Simulation summary

wurtzite GaN (P63mc), interstitial Ir, charge -1, atom: Ga with 2 N at 1.86 to 1.90 Å and 1 Ir at 2.19 Å, 2.2 Å from the defect
functional: DFT-r2SCAN
ground-state Bader charge of Ga: 1.22 e
defect-induced change in the Bader charge on gallium: -0.39 e

CuAu-I ordered In<sub>0.5</sub>Ga<sub>0.5</sub>As (P-4m2), palladium atom occupying a gallium lattice site, In and Ga in alternate (001) planes (the real alloy is mostly random), charge -1, atom: Ga with 4 As at 2.42 to 2.49 Å, 4.3 Å from the defect
functional: DFT-r2SCAN
ground-state Bader charge of Ga: 0.66 e
defect-induced change in the Bader charge on gallium: -0.02 e

zinc-blende GaAs (F-43m), N on As's site next to Se on As's site, charge +1
functional: DFT-r2SCAN
Bader charge of one Ga atom 1.3 Å from the defect center: 0.92 e
mean Bader charge on 2 Ga atoms at 2.9 Å from the defect centre: 0.87 e
mean Bader charge on 2 Ga atoms at 3.3 Å from the defect centre: 0.71 e
mean Bader charge on 2 As atoms at 3.4 Å from the defect centre: -0.67 e
Bader charge of one Ga atom 3.9 Å from the defect center: 0.85 e
Bader charge of one As atom 4.4 Å from the defect center: -0.67 e